DFT results

According to MACE-MPA-0 (machine-learned potential), SnSrAuAgCl6 (R3) (remark: doubtful: the cell and its end members may not have kept one structure) has an alloy formation enthalpy from the R3 parent compounds Ag2SrSnCl6 and Au2SrSnCl6 of -2.864 meV/atom.